Within PBEsol+U+V (U and V by linear response), orthorhombic FeSbO₄ (space group Cmmm) (element: Fe) is found to have an Eg (PBEsol+U+V) of 1.83 eV. Within PBEsol+U+V (U and V by linear response), triclinic Cs₃NiO₃ (cesium nickel oxide) (space group P-1) (element: Ni) is found to have an Eg (PBEsol+U+V) of 2.00 eV. rhombohedral Mo₂O₃ (molybdenum oxide) (space group R-3c) (element: Mo) was studied in PBEsol+U+V (U and V by linear response), where its Eg (PBEsol+U+V) equals 3.78 eV.